Computed values

* amorphous InGaZnO4 of low density (5.53 g/cm³), Ga atom (bonded to 4 O; 3.66 Å from the defect) at an O vacancy (charge +2; the missing O was bonded to 1 In, 2 Ga and 1 Zn; nearest metals Ga at 2.1 Å, Ga at 2.2 Å, In at 2.5 Å, Zn at 2.8 Å and Ga at 3.7 Å): HSE06 on r2SCAN geometries (remark: such values missed their lab check; a learned potential made the glass; the sign means little, as η is near 1) gallium-71 quadrupolar coupling C_Q -20.1 MHz
* wurtzite Al0.75Sc0.25N with La on 16.7% of the cation sites, (0001) film at -1% biaxial strain, one quasi-random Al28Sc12La8N48 cell, uniform polarization reversal through the layered hexagonal structure: r2SCAN+rVV10 (remark: this method missed its lab check; real films switch at far lower fields) forward intrinsic coercive field (maximum-slope estimate from the switching path) 31.1 MV/cm, ideal coercive field from the steepest point of the switching energy profile, backward 34.1 MV/cm